DFT results

* gaseous Ca(nacnac)2, nacnac: N,N'-dimethyl-2,4-pentanediiminato: PBE0-D3(BJ) Ca-N distance (centre to ligand) 2.319 Å, intrinsic atomic orbital charge on the central Ca 1.77 e, Bader charge on the central Ca 1.58 e
* gaseous Ca(iPr-fmd)2, iPr-fmd: N,N'-diisopropylformamidinato: PBE0-D3(BJ) Ca-N distance (centre to ligand) 2.326 Å, intrinsic atomic orbital charge on the central Ca 1.73 e, Bader charge on the central Ca 1.61 e